{"compound": "Sb", "system": "(10-11) film, t ≈ 11 Å, outermost Sb atoms replaced with In", "method": "LDA", "remark": "doubtful: a label or description may not fit the structure that was computed", "work function [eV]": 4.0}
{"compound": "ordered Hf0.5Zr0.5Te1.25Se0.75", "system": "sheet", "method": "GGA-PBE", "work function [eV]": 4.9}
{"compound": "Si3CGe2", "space_group": "Imm2", "system": "(100) surface plane, 7.2 Å thick film", "method": "GGA-PBEsol", "work function [eV]": 4.8}
{"compound": "FeSi-type OsSi", "system": "(001) surface plane, 4.8 Å thick film", "method": "r²SCAN", "work function [eV]": 5.0}
{"compound": "Sn2AuPd2Ag", "space_group": "P-3m1", "system": "(10-10) surface plane, 8.0 Å thick film", "method": "LDA", "remark": "doubtful: the cells may differ in a second way, such as a distortion that only some of them made, so their differences needn't come from the stated change", "work function [eV]": 4.8}
{"compound": "rock salt CdS", "system": "(110) surface plane, 13.4 Å thick film", "method": "GGA-PBE", "work function [eV]": 5.0, "experiment": "CdS (P63mc): work function 5.01 eV"}
{"compound": "TaSiC2", "space_group": "P3m1", "system": "(11-20) surface plane, 4.8 Å thick film", "method": "LDA", "work function [eV]": 4.4}
{"compound": "rock salt InN", "space_group": "Fm-3m", "system": "(001) surface plane, 18.6 Å thick film", "method": "optB88-vdW", "remark": "doubtful", "work function [eV]": 4.4}
{"compound": "MoWAl", "space_group": "I4mm", "system": "(100) surface plane, 4.8 Å thick film", "method": "optB88-vdW", "work function [eV]": 3.8}
{"compound": "monoclinic NiP2", "system": "(001) surface plane, 9.7 Å thick film", "method": "GGA-PBE", "work function [eV]": 5.0}
{"compound": "Co3Fe", "space_group": "Pm-3m", "system": "(111) surface, 4.0 Å film", "method": "GGA-PBEsol", "work function [eV]": 5.0}
{"compound": "ordered PdGe0.5Si0.5", "space_group": "Pmn21", "system": "(100) surface plane, 3.5 Å thick film", "method": "LDA", "work function [eV]": 5.0}